DFT results

Crystal & Symmetry & System & Theory & Remark & Top optical phonon [cm⁻¹] \\
\hline
Nb2C & P-3m1 & +2.4% biaxial strain in the (10-10) plane & DFT-r2SCAN & without LO-TO splitting & 631 \\